DFT results

1. WGeSi (Cmcm), +1.6% uniaxial strain along [100], other dimensions held: DFT-LDA mean distance to the nearest neighbour 2.615 Å, shortest distance from W to its first shell of neighbours 2.619 Å, longest distance from W to its first shell of neighbours 2.713 Å